DFT (PBE) predicts that the (11-20) surface of GaAl3As4 (space group P-3m1) (3.7 Å film) (remark: doubtful: it includes the strain energy of another functional's geometry) has a specific surface energy of 0.16 J m-2.
DFT (PBEsol) gives a Se-on-N substitution (site 4 of 8) in GeSi2N4 (space group Pm, no. 6) (1 in every 16 substituted) a theoretical widest gap in the density of states around EF of 2.108 eV and a theoretical gap between the highest occupied and lowest unoccupied levels of 0.000 eV.
r2SCAN meta-GGA gives AlB2N2P(100) (space group Imm2, no. 44) (3.8 Å thick) a density of states N(E) averaged over approximately EF ± 0.2 eV of 0.359 states/eV per atom.
DFT (PBEsol) gives PdNi3Si4 (space group Pm, no. 6) an a-axis length of 5.207 Å, a lattice parameter b of 3.393 Å, a unit-cell parameter c of 5.671 Å and a conventional-cell β of 90.29 °.
DFT (PBE) predicts that the (11-20) surface of Sn4PbS3Te2 (space group R3m) (4.3 Å film) has an electron affinity (EA) of 3.46 eV.
DFT-LDA gives Sc4YN5(001) (space group I4/m, no. 87) (6.8 Å thick) an electron affinity (EA) of 3.63 eV.
MEAM (force field) predicts that face-centered cubic lithium(001) (6.5 Å thick) has a specific surface energy of 0.41 J m-2.
r2SCAN meta-GGA predicts that ordered Sn0.25Si0.75(11-20) (space group P3m1, no. 156) (d_slab = 8.1 Å, hydrogen termination) has an IP of 4.92 eV.
Measurements on NbN (phase not stated) find a work function of 3.92 eV. DFT (PBE) gives the (11-20) surface of WC-type NbN (space group P-6m2) (7.4 Å film) a vacuum work function of 4.04 eV.
r²SCAN+rVV10 gives a neutral Si vacancy (site 2 of 5) in SiSn (space group Cm) (30-atom cell) a density of states N(E) averaged over approximately EF ± 0.4 eV of 0.199 states/eV per atom.
HSE06@PBE gives a (001)-oriented surface of calcium iodide (CaI2) (space group Pnnm, no. 58) (11.4 Å thick) an IP of 6.63 eV.
DFT (PBE) predicts that a neutral N vacancy (site 4 of 4) in BAl5N6 (space group R3, no. 146) (48-site supercell) has a theoretical widest gap in the density of states around EF of 2.667 eV and a theoretical gap between the highest occupied and lowest unoccupied levels of 0.433 eV.
DFT (PBE) gives a neutral native vanadium interstitial in VTiO3 (space group R-3, no. 148) (40-site supercell) (remark: not the ground state) a maximum host-atom displacement Δr_max of 0.271 Å.
DFT (PBEsol) gives a (100) film of NiPd (around 13 Å thick, {111} surface in the parent cubic setting, substitutional Pt on the outermost Pd sites) a net magnetization of 0.55 μ_B/atom.
DFT (PBEsol) predicts that PdCo(11-20) (space group R-3m, no. 166) (5.3 Å thick) has a net magnetization of 1.14 μ_B/atom.
AM05 predicts that NbZr2C2N(10-10) (space group P-3m1, no. 164) (11.2 Å thick) has a vacuum work function of 3.22 eV.
DFT (PBEsol) gives the (10-10) surface of L11 NiCu (space group R-3m) (5.6 Å film) (remark: doubtful: it includes the strain energy of another functional's geometry) a specific surface energy of 2.38 J m-2.
Experimentally, SnS (Pnma) has an electron affinity of 3.65 eV (single crystal, 300 K, XPS and IPES). PBE0@PBE predicts that a (010)-oriented surface of tin monosulfide (SnS) (space group Pnma, no. 62) (4.0 Å thick) has an electron affinity (EA) of 3.41 eV.
SevenNet-l3i5 (machine-learned potential) gives SnMn3(0001) (space group P6_3/mmc, no. 194) (8.5 Å thick) a specific surface energy of 1.25 J m-2.
DFT (PBEsol) gives the (001) surface of NiFe (space group C2/m) (8.5 Å film) a mean nearest-neighbour (NN) spacing of 2.378 Å, a slab thickness between the outermost nuclei of 7.136 Å and a shortest interatomic distance of 2.365 Å.
B3LYP predicts that a neutral N vacancy (site 5 of 5) in ordered In0.4Ga0.6N (space group R3m, no. 160) (30-site supercell) (remark: doubtful) has a total spin magnetic moment of the cell of 0.500 Bohr magnetons and a largest on-site spin moment of 0.085 Bohr magnetons.
DFT (PBEsol) predicts that Mn3Ge (space group P6_3/mmc, no. 194) has a mean atomic volume of 11.5 Å³ per atom.
r2SCAN meta-GGA predicts that a sheet of GST124 (GeSb2Te4) (remark: doubtful) has an IP of 4.65 eV.
MS2 gives Al4RuOs(100) (space group C2/m, no. 12) (12.5 Å thick) a vacuum work function of 3.03 eV.